First-principles data

InGaZnO4 in the amorphous state, Zn atom (bonded to 4 O; 3.59 Å from the defect) at interstitial H (charge -1; as a hydroxyl; nearest metals Zn at 2.2 Å, Zn at 2.3 Å, Ga at 2.4 Å, In at 2.7 Å and In at 3.0 Å) by LAK on r2SCAN geometries (remark: such values missed their lab check; a learned potential made the glass; it may ionize in a larger cell; metals trap two of the electrons, and in HSE06 such forms are almost never as stable as charge +1; includes a lasting rearrangement of the glass) → quadrupole coupling C_Q of ⁶⁷Zn -26.3 MHz